compound & symmetry & case & method & remark & result \\
\hline
rutile titania & P4$_{2}$/mnm & Ti-site vanadium, charge -1, spin 1, about D2h symmetry, nucleus: Ti with 6 O at 1.93 to 2.00 Å, 3.57 Å from the atom with the most spin, mean of 4 alike & PBEsol on HSE06 geometries & not checked against measurements & C$_{Q}$(⁴⁷Ti) -17.1 MHz \\
4H-silicon carbide & - & C-site O adjacent to Si-site Ti, 4H polytype, charge -1, spin 1/2, on the hexagonal site of C and the quasi-cubic site of Si, about Cs symmetry, nucleus: Ti with 1 O at 2.04 Å, 3 C at 2.07 to 2.30 Å and 1 Si at 2.61 Å, part of the defect and with the most spin & HSE06 & not checked against measurements & C$_{Q}$(⁴⁷Ti) -25.7 MHz; quadrupolar asymmetry parameter η$_{Q}$ 0.69 \\
zircon-type hafnium orthosilicate & - & Hf-site Ti adjacent to an O vacancy defect, charge -2, spin 1, about Cs symmetry, nucleus: Ti with 6 O at 2.21 to 2.55 Å, part of the defect and with the most spin & DD-PBE0 on HSE06 geometries & not checked against measurements & C$_{Q}$(⁴⁷Ti) -19.1 MHz \\
tetragonal STO & I4/mcm & Ti-site Cr, charge -1, spin 3/2, about C1 symmetry, nucleus: Ti with 6 O at 1.91 to 2.02 Å, 3.88 Å from the atom with the most spin, mean of 3 alike & HSE06 & not checked against measurements; some of the distortion may be the host's own; its structure isn't quite that of the measured centre & C$_{Q}$(⁴⁷Ti) -6.94 MHz; quadrupolar asymmetry parameter η$_{Q}$ 0.61 \\